HSE gives hcp Hf (P63/mmc) a total magnetic moment per atom of 0.0 Bohr magnetons per atom.
r²SCAN gives ErLu2Fe9 (R-3m) (remark: 4f moments left out) a total magnetic moment per atom of 1.6 Bohr magnetons per atom.
r²SCAN gives the platinum boride Pt2B (Pnnm) a total magnetic moment per atom of 0.0 Bohr magnetons per atom.
r²SCAN+U predicts that pyrophanite (manganese(II) titanate) (R-3) has a total magnetic moment per atom of 0.0 Bohr magnetons per atom.
r²SCAN gives CaHf4N5 (I4/m) a total magnetic moment per atom of 0.0 Bohr magnetons per atom.
r²SCAN+rVV10 gives the bismuth scandium selenide BiScSe (P4/nmm) a total magnetic moment per atom of 0.0 Bohr magnetons per atom.
HSE predicts that the lanthanum niobium oxide La2NbO5 (Pnma) has a total magnetic moment per atom of 0.1 Bohr magnetons per atom.
GGA-PBEsol gives MoGe2 (molybdenum digermanide) (P6_222) a total magnetic moment per atom of 0.0 Bohr magnetons per atom.
r²SCAN gives RbSr(CO3)F (P-6m2) a total magnetic moment per atom of 0.0 Bohr magnetons per atom.
r²SCAN predicts that sulvanite-type copper tantalum selenide (P-43m) has a total magnetic moment per atom of 0.0 Bohr magnetons per atom.
r²SCAN+U gives Cu15Mg8GeO32 (C2/m) (remark: the magnetic order is undecided) a total magnetic moment per atom of 0.0 Bohr magnetons per atom.
GGA-PBEsol gives BeGa2S4 (I-42m) a total magnetic moment per atom of 0.0 Bohr magnetons per atom.
r²SCAN+rVV10 predicts that the niobium telluride Nb5Te2 (I4/mmm) has a total magnetic moment per atom of 0.0 Bohr magnetons per atom.
r²SCAN predicts that YTh3As4 (Pm-3m) has a total magnetic moment per atom of 0.0 Bohr magnetons per atom.
HSE06+D3 gives ordered In0.75Al1.25O3 (Ia-3d) a total magnetic moment per atom of 0.0 Bohr magnetons per atom.
r²SCAN gives the scandium iridium oxide ScIrO4 (P2_1/c) a total magnetic moment per atom of 0.0 Bohr magnetons per atom.